With r²SCAN, we obtain for a Zn atom (bonded to 5 O; 3.54 Å from the defect) at an O vacancy holding two H (charge 0; as two H on metals; the missing O was bonded to 2 Ga and 2 Zn; nearest metals Ga at 1.8 Å, Zn at 2.1 Å, Ga at 2.7 Å, Zn at 2.7 Å and Zn at 3.6 Å) in low-density a-InGaZnO4 model with ρ = 5.24 g·cm⁻³ (remark: such values missed their lab check; a learned potential made the glass; includes a lasting rearrangement of the glass) an electric quadrupole interaction constant C_Q(⁶⁷Zn) of 20.2 MHz and a quadrupolar asymmetry parameter η_Q of 0.40.
With r²SCAN, we obtain for interstitial Zn in alpha-quartz SiO2 (P3221) (in the lowest form on its migration path) (remark: not checked against measurements) a minimum eigenvalue of the elastic dipole tensor P(q = +2), electron chemical potential at the VBM (positive for a defect that expands the host) of -0.7 eV, a middle of the three eigenvalues of the elastic dipole P, charge state q = +2, Fermi level pinned at the VBM, P > 0 for expansion of 0.3 eV and a highest principal component of the elastic dipole tensor, P_max (charge state +2, Fermi level at the valence band maximum, positive for expansion of the host) of 3.3 eV.